First-principles data

## amorphous phase of In-Ga-Zn-O with 1:2:1 cation stoichiometry, Ga atom (with a share of the trapped electrons; neighbours O at 1.88, 1.89 and 1.92 Å; nearest metal Zn at 2.35 Å; 3.81 Å from the defect) at interstitial H (charge -1; as a hydroxyl; nearest metals Ga at 2.2 Å, Zn at 2.4 Å, Zn at 2.5 Å, Ga at 2.5 Å and Zn at 2.6 Å)
DFT (r2SCAN) results
remark: not checked against measurements; a learned potential made the glass; metals trap two of the electrons, and in HSE06 such forms are almost never as stable as charge +1; includes a lasting rearrangement of the glass; without the cell's charged background, about 0.2 eV higher per unit of positive charge; with the core hole its sign may differ
initial-state gallium 1s core-electron binding energy minus its mean value in the film without defects: -0.65 eV
initial-state Ga 1s core-level binding energy shift relative to the same atom in the defect-free structure: -0.83 eV